Simulation summary

Experimentally, AlN (phase not stated) has a thermal conductivity of 266 W/(m K) (ceramic, 293 K, sintered with Y2O3 96 h at 1900 C, no grain boundary phase left, 0.04 wt% O, laser flash).
Task: estimate the Boltzmann equation in the hybrid HSE06 result for AlN (aluminum nitride) [F-43m] (temperature: 300, grain: 20).
Answer: orientationally averaged κph at T = 300 K from the BTE with HSE06 force constants 313.58 W m-1 K-1, lattice thermal conductivity along the least conductive direction at 300 K (BTE, HSE06) 313.58 W m-1 K-1, max-to-min anisotropy ratio of the phonon thermal conductivity at 300 K from HSE06 BTE calculations 1.00, average phonon linewidth as a percentage of frequency at 300 K from a BTE calculation at the HSE06 level 0.18 %, relative coherence contribution to the lattice thermal conductivity at 300 K (BTE, HSE06) 0.57 % and average lattice thermal conductivity at 300 K for a grain size of 20 nm (HSE06) 39.9 W m-1 K-1

Q: What does Boltzmann equation in the hybrid HSE06 give for Mo2O3 [P-31c] (temperature: 300) (remark: without scattering by spins, k-mesh untested)?
A: The orientationally averaged κph at T = 300 K from the BTE with HSE06 force constants is 6.77 W m-1 K-1, the lattice thermal conductivity along the least conductive direction at 300 K (BTE, HSE06) is 3.49 W m-1 K-1 and the max-to-min anisotropy ratio of the phonon thermal conductivity at 300 K from HSE06 BTE calculations is 3.83.

Q: What does Boltzmann equation in the hybrid HSE06 give for osarsite (OsAsS) [P21/c] (temperature: 300)?
A: The orientationally averaged κph at T = 300 K from the BTE with HSE06 force constants is 48.01 W m-1 K-1, the lattice thermal conductivity along the least conductive direction at 300 K (BTE, HSE06) is 43.00 W m-1 K-1, the max-to-min anisotropy ratio of the phonon thermal conductivity at 300 K from HSE06 BTE calculations is 1.29, the average phonon linewidth as a percentage of frequency at 300 K from a BTE calculation at the HSE06 level is 0.26 % and the relative coherence contribution to the lattice thermal conductivity at 300 K (BTE, HSE06) is 0.20 %.

Task: estimate the Boltzmann equation in the hybrid HSE06 result for CoKO2 [P4/nmm] (temperature: 300) (remark: without scattering by spins).
Answer: orientationally averaged κph at T = 300 K from the BTE with HSE06 force constants 7.96 W m-1 K-1, lattice thermal conductivity along the least conductive direction at 300 K (BTE, HSE06) 5.10 W m-1 K-1 and max-to-min anisotropy ratio of the phonon thermal conductivity at 300 K from HSE06 BTE calculations 1.84

Q: What does Boltzmann equation in the hybrid HSE06 give for Si4C4O [P-3m1] (temperature: 300)?
A: The orientationally averaged κph at T = 300 K from the BTE with HSE06 force constants is 213.74 W m-1 K-1, the HSE06 lattice thermal conductivity along the least conductive direction at 300 K is 148.4 W m-1 K-1, the max-to-min anisotropy ratio of the phonon thermal conductivity at 300 K from HSE06 BTE calculations is 1.66, the average phonon linewidth as a percentage of frequency at 300 K from a BTE calculation at the HSE06 level is 0.22 % and the relative coherence contribution to the lattice thermal conductivity at 300 K (BTE, HSE06) is 0.07 %.

Task: estimate the Boltzmann equation in the hybrid HSE06 result for VGaO3 [P-1] (temperature: 300) (remark: without scattering by spins).
Answer: orientationally averaged κph at T = 300 K from the BTE with HSE06 force constants 26.20 W m-1 K-1, HSE06 lattice thermal conductivity along the least conductive direction at 300 K 18.35 W m-1 K-1 and maximum-to-minimum directional phonon thermal conductivity ratio at 300 K from HSE06 2.2

Task: estimate the Boltzmann equation in the hybrid HSE06 result for MgThAsN [R-3m] (temperature: 300).
Answer: orientationally averaged κph at T = 300 K from the BTE with HSE06 force constants 7.25 W m-1 K-1, HSE06 lattice thermal conductivity along the least conductive direction at 300 K 4.98 W m-1 K-1, maximum-to-minimum directional phonon thermal conductivity ratio at 300 K from HSE06 1.7, mean relative phonon linewidth at 300 K (HSE06) 1.3 % and relative coherence contribution to the lattice thermal conductivity at 300 K (BTE, HSE06) 1.49 %

Task: estimate the Boltzmann equation in the hybrid HSE06 result for AuNaS [C2/m] (temperature: 300) (remark: relaxed again to an a axis 9% longer than its try's).
Answer: orientationally averaged κph at T = 300 K from the BTE with HSE06 force constants 1.29 W m-1 K-1, lattice thermal conductivity along the least conductive direction at 300 K (BTE, HSE06) 0.89 W m-1 K-1, max-to-min anisotropy ratio of the phonon thermal conductivity at 300 K from HSE06 BTE calculations 2.25, mean relative phonon linewidth at 300 K (HSE06) 5.6 % and HSE06 coherence fraction κC/(κP + κC) at 300 K 11 %

Measurements on BN (phase not stated) find a thermal conductivity of 60 W/(m K) (ceramic, 298 to 373 K).
Task: estimate the Boltzmann equation in the hybrid HSE06 result for BN (boron nitride) [P6_3mc] (temperature: 300, grain: 2).
Answer: orientationally averaged κph at T = 300 K from the BTE with HSE06 force constants 77.95 W m-1 K-1, average phonon linewidth as a percentage of frequency at 300 K from a BTE calculation at the HSE06 level 0.31 %, relative coherence contribution to the lattice thermal conductivity at 300 K (BTE, HSE06) 0.31 % and average lattice thermal conductivity at 300 K for a grain size of 2 nm (BTE, HSE06) 2.52 W m-1 K-1

Task: estimate the Boltzmann equation in the hybrid HSE06 result for AgIn3Sb2Te2 [P-4m2] (temperature: 300) (remark: k-mesh untested).
Answer: orientationally averaged κph at T = 300 K from the BTE with HSE06 force constants 3.47 W m-1 K-1, lattice thermal conductivity along the least conductive direction at 300 K (BTE, HSE06) 2.31 W m-1 K-1 and max-to-min anisotropy ratio of the phonon thermal conductivity at 300 K from HSE06 BTE calculations 1.76

Q: What does Boltzmann equation in the hybrid HSE06 give for Sc3AsSe3 [Pm-3m] (temperature: 300)?
A: The orientationally averaged κph at T = 300 K from the BTE with HSE06 force constants is 6.99 W m-1 K-1, the lattice thermal conductivity along the least conductive direction at 300 K (BTE, HSE06) is 6.99 W m-1 K-1, the max-to-min anisotropy ratio of the phonon thermal conductivity at 300 K from HSE06 BTE calculations is 1.00, the average phonon linewidth as a percentage of frequency at 300 K from a BTE calculation at the HSE06 level is 1.71 % and the relative coherence contribution to the lattice thermal conductivity at 300 K (BTE, HSE06) is 3.90 %.

Task: estimate the Boltzmann equation in the hybrid HSE06 result for TaLiO2 [P6_3/mmc] (temperature: 300, grain: 20).
Answer: orientationally averaged κph at T = 300 K from the BTE with HSE06 force constants 23.35 W m-1 K-1, lattice thermal conductivity along the least conductive direction at 300 K (BTE, HSE06) 5.94 W m-1 K-1, max-to-min anisotropy ratio of the phonon thermal conductivity at 300 K from HSE06 BTE calculations 5.39, average phonon linewidth as a percentage of frequency at 300 K from a BTE calculation at the HSE06 level 2.04 %, relative coherence contribution to the lattice thermal conductivity at 300 K (BTE, HSE06) 0.52 % and average lattice thermal conductivity at 300 K for a grain size of 20 nm (HSE06) 8.8 W m-1 K-1

Measurements on B2O3 (amorphous) find a thermal conductivity of 0.52 W/(m K) (298 K, hot-wire).
Q: What does Boltzmann equation in the hybrid HSE06 give for B2O3 (boron oxide) [Imm2] (temperature: 300)?
A: The orientationally averaged κph at T = 300 K from the BTE with HSE06 force constants is 153.51 W m-1 K-1, the HSE06 lattice thermal conductivity along the least conductive direction at 300 K is 107.9 W m-1 K-1, the max-to-min anisotropy ratio of the phonon thermal conductivity at 300 K from HSE06 BTE calculations is 2.05, the average phonon linewidth as a percentage of frequency at 300 K from a BTE calculation at the HSE06 level is 0.35 % and the relative coherence contribution to the lattice thermal conductivity at 300 K (BTE, HSE06) is 0.12 %.

Q: What does Boltzmann equation in the hybrid HSE06 give for VPtO4 [I4_1md] (temperature: 300) (remark: without scattering by spins)?
A: The orientationally averaged κph at T = 300 K from the BTE with HSE06 force constants is 21.77 W m-1 K-1, the lattice thermal conductivity along the least conductive direction at 300 K (BTE, HSE06) is 18.67 W m-1 K-1 and the max-to-min anisotropy ratio of the phonon thermal conductivity at 300 K from HSE06 BTE calculations is 1.50.

Task: estimate the Boltzmann equation in the hybrid HSE06 result for VO (vanadium monoxide) [Pmmn] (temperature: 300) (remark: without scattering by spins).
Answer: orientationally averaged κph at T = 300 K from the BTE with HSE06 force constants 58.33 W m-1 K-1, lattice thermal conductivity along the least conductive direction at 300 K (BTE, HSE06) 49.38 W m-1 K-1 and max-to-min anisotropy ratio of the phonon thermal conductivity at 300 K from HSE06 BTE calculations 1.37

Task: estimate the Boltzmann equation in the hybrid HSE06 result for LiMgCrP2O8 [Cm] (temperature: 300) (remark: without scattering by spins).
Answer: orientationally averaged κph at T = 300 K from the BTE with HSE06 force constants 7.81 W m-1 K-1, lattice thermal conductivity along the least conductive direction at 300 K (BTE, HSE06) 5.00 W m-1 K-1 and max-to-min anisotropy ratio of the phonon thermal conductivity at 300 K from HSE06 BTE calculations 1.88